Simulation summary

## gaseous CrF2
ωB97M-V//PBE0-D3(BJ) results
spin multiplicity of the ground state: 5

## gaseous ReF6⁻, anion of: rhenium hexafluoride
ωB97M-V//ωB97X-D3(BJ) results
ground-state multiplicity: 3

## gaseous Ni(O2CH)2⁻, anion of: bis(formato)nickel
ωB97M-V//ωB97X-D3(BJ) results
ground-state multiplicity: 2

## gaseous SiF(NCO), name: fluoro(isocyanato)silicon
ωB97M-V//ωB97X-D3(BJ) results
ground-state multiplicity: 1

## gaseous Co(acac)Cl, acac: acetylacetonate
ωB97M-V//ωB97X-D3(BJ) results
ground-state multiplicity: 4

## gaseous Pd(iPr-fmd)2, iPr-fmd: N,N'-diisopropylformamidinato
ωB97M-V//PBE0-D3(BJ) results
spin multiplicity of the ground state: 1

## gaseous RuOBr⁻, anion of: bromooxoruthenium
ωB97M-V//ωB97X-D3(BJ) results
ground-state multiplicity: 5

## gaseous Co(Me-amd)2, Me-amd: N,N'-dimethylacetamidinato
ωB97M-V//PBE0-D3(BJ) results
remark: a ground state's spin is unsure
spin multiplicity of the ground state: 4

## gaseous Ru(Me-amd)3, Me-amd: N,N'-dimethylacetamidinato
ωB97M-V//PBE0-D3(BJ) results
spin multiplicity of the ground state: 2

## gaseous CoOF2⁻, anion of: difluorooxocobalt
ωB97M-V//ωB97X-D3(BJ) results
ground-state multiplicity: 5

## gaseous Mo(NtBu)2(NH2)⁻, anion of: amidobis(tert-butylimido)molybdenum
ωB97M-V//ωB97X-D3(BJ) results
ground-state multiplicity: 1

## gaseous VCl3(SH)
ωB97M-V//PBE0-D3(BJ) results
spin multiplicity of the ground state: 2

## gaseous MoCl2(OiPr)3
ωB97M-V//PBE0-D3(BJ) results
spin multiplicity of the ground state: 2

## gaseous IrH(NH2)Cl3
ωB97M-V//ωB97X-D3(BJ) results
remark: a ground state's spin is unsure
ground-state multiplicity: 1

## gaseous SiCpF2⁺, rearranged, cation of: (cyclopentadienyl)difluorosilicon
ωB97M-V//ωB97X-D3(BJ) results
ground-state multiplicity: 1

## gaseous Co(tmeda)ClI, tmeda: tetramethylethylenediamine
ωB97M-V//ωB97X-D3(BJ) results
ground-state multiplicity: 4

## gaseous Mo(C2H4)(CO)⁺, cation of: carbonyl(ethylene)molybdenum
ωB97M-V//ωB97X-D3(BJ) results
remark: a ground state's spin is unsure
ground-state multiplicity: 6

## gaseous In(AsH3)⁻, anion of: (arsine)indium
ωB97M-V//ωB97X-D3(BJ) results
ground-state multiplicity: 3

## gaseous PbBr⁻, anion of: lead monobromide
ωB97M-V//ωB97X-D3(BJ) results
ground-state multiplicity: 3

## gaseous NbH2⁺, rearranged, cation of: niobium dihydride
ωB97M-V//ωB97X-D3(BJ) results
ground-state multiplicity: 5

## gaseous RuCl2(OH)⁺, cation of: dichloro(hydroxo)ruthenium
ωB97M-V//ωB97X-D3(BJ) results
ground-state multiplicity: 3

## gaseous CoH2F, name: fluorodihydridocobalt
ωB97M-V//ωB97X-D3(BJ) results
remark: a ground state's spin is unsure; a species has a lower, rearranged form
ground-state multiplicity: 1

## gaseous AlCl(NEt2)⁺, cation of: chloro(diethylamido)aluminium
ωB97M-V//ωB97X-D3(BJ) results
ground-state multiplicity: 1

## gaseous Ni(dmamp)2, name: bis(1-dimethylamino-2-methyl-2-propoxo)nickel
ωB97M-V//ωB97X-D3(BJ) results
ground-state multiplicity: 1